DFT results

With HSE06 hybrid DFT, we obtain for NiAl2S4 (C2/m) a calculated band-gap energy of 2.44 eV.
With HSE06+D3(BJ), we obtain for ZrPtSSe3 (P3m1, No. 156) (+2.25% biaxial strain in the (0001) plane, other dimensions held) a calculated band-gap energy of 0.35 eV.
Experiment gives unstrained TiSi (Pnma) a band gap of 0 eV (metallic, no gap). Calculations on FeB-type TiSi (Pnma, No. 62) (+1.6% biaxial strain in the (100) plane, other dimensions held) with DFT (PBEsol) yield a calculated band-gap energy of 0.00 eV.
Calculations on SiCl2 (Pnma, No. 62) with rev-vdW-DF2 yield a calculated band-gap energy of 1.87 eV.